First-principles data

Q: What does r2SCAN + Kubo-Greenwood on PBEsol geometries give for W$_{54}$B$_{36}$N$_{10}$ (amorphous) (generated by the melt-quench method, ionic motion neglected) (remark: this method missed its lab check on glasses; some light atoms bonded to each other; a learned potential made the glass)?
A: The residual resistivity is 178 μΩ cm.

Task: estimate the r2SCAN+rVV10 result for the etch step Cl2(g) → Cl (on a further Ge) + Cl (on the site's own Ge and its neighbour Ge), with the surface's Ge-Ge and Ge-Ge parted (the first reaction of Cl2 near the Ge-Ge back bond of (*Ge)(*GeH)2GeCl) on Ge(110) whose top-layer Ge atoms each carry one H (periodic surface cell, 1.36 nm² in area).
Answer: Cl-Cl distance at the transition state (a bond that the reaction breaks) 2.33 Å and lower bound on the transition state's imaginary frequency 81 cm-1

Task: estimate the LDA result for ZnO in the flat-layer P6_3/mmc-type hexagonal structure (planarity imposed), with Na on 8.33% and Al on 8.33% of cation sites (relaxed lattice parameters and positions (zero stress), one Zn$_{40}$Na$_4$Al$_4$O$_{48}$ SQS, no configurational averaging) (remark: not checked against measurements).
Answer: lattice constant a 3.397 Å and lattice constant c 4.347 Å

Task: estimate the r2SCAN-D4/SMD//B3LYP-D4 result for hydrolytic cleavage of the germanium–sulfur bond of the GeS$_2$ model compound GeH$_2$(OH)-SGeH$_3$ by H2O in an aqueous medium (+3 explicit H2O, pure H2O, associative) (remark: this method missed its lab check; rough, as its top isn't a saddle).
Answer: Gibbs energy barrier at 25 °C (largest rise from the reactants or any minimum reached first) 77.3 kJ/mol and log10 of the Eyring rate per bond in s⁻¹ (25 °C, in pure water) -0.8

Q: What does rev-vdW-DF2 give for the reaction HfI4(g) + 1/2 Si2Cl6(g) + 7/2 H2(g) → HfSi(s) + 3 HCl(g) + 4 HI(g) (remark: this method missed its lab check, putting depositions too far uphill)?
A: The electronic reaction energy is 5.51 eV, the reaction free energy with each gas at 1 bar (200 °C) is 4.01 eV, the reaction free energy with each gas at 1 bar (300 °C) is 3.72 eV and the reaction free energy with each gas at 1 bar (400 °C) is 3.43 eV.

Task: estimate the rev-vdW-DF2 result for the reaction NiCl* → Ni* + Cl* on Ni-terminated δ-Ni2Si(100) (axes b < a < c) precovered with 15.3 Si per nm² (slab area 1.05 × 10⁻¹⁴ cm² per cell) (remark: this method puts whole depositions too far uphill; a bond is so stretched that an adsorbate may be little more than its pieces).
Answer: reaction energy (each species adsorbed separately) -0.31 eV

Task: estimate the LAK on r2SCAN geometries result for an O atom (bonded to 2 In and 1 Ga; 2.80 Å from the defect) at an O vacancy holding one H (charge +1; as H on metal; the missing O was bonded to 2 In and 1 Ga; nearest metals Ga at 1.9 Å, In at 2.3 Å, In at 2.6 Å, In at 3.2 Å and In at 3.4 Å) in a-InGaO (In:Ga = 2:1) (remark: such values missed their lab check; a learned potential made the glass).
Answer: quadrupole coupling C_Q of ¹⁷O 6.00 MHz

Task: estimate the RPBE on r2SCAN geometries result for solute V atoms in HfN (#225) (chemical-potential range limited by precipitation of the pure elements or by vacancies forming spontaneously, without other compounds as competing phases) (remark: the same calculation in r2SCAN missed its lab check).
Answer: equilibrium activation energy of diffusion by Hf vacancies, from its most stable site (Hf-rich) 4.16 eV and equilibrium activation energy of diffusion by Hf vacancies, from its most stable site (N-rich) 3.39 eV